Computed values

compound, space group, theory, remark, bulk modulus B_0 [GPa]
Ba2CaWO6, "I4/m, No. 87", r2SCAN meta-GGA, -, 124
Sr2IrPtGe6, Amm2, DFT (PBEsol), -, 93
MgCdZn4S6, "P3m1, No. 156", DFT (PBEsol), -, 70
Au5ZnAl2, "Cmmm, No. 65", DFT (PBEsol), -, 151
MgCd2SSe2, "P3m1, No. 156", DFT (PBEsol), -, 73
HfTiN2, P-3m1, DFT (PBEsol), -, 280
NaO, "Immm, No. 71", DFT (PBEsol), -, 49
Y3Ru2Au, "P4/mmm, No. 123", PET-OMAD-S (machine-learned potential), -, 102
MgZrIrCu, "F-43m, No. 216", HISS, -, 148
MnPd5, P4/mmm, DFT (PBEsol), not the ground state, 185
ScSeF, "P4/nmm, No. 129", PET-MAD-S 1.6 (machine-learned potential), -, 104
Sc2TiSiC, "P4/mmm, No. 123", DFT (PBEsol), -, 131